First-principles data

We ran SOGGA on a W substitutional on Mo (W(Mo)) in Nb2MoSi2 in P4/mbm (1 in 6) and found that its density of states within about 0.4 eV of the Fermi energy is 0.618 states/eV per atom.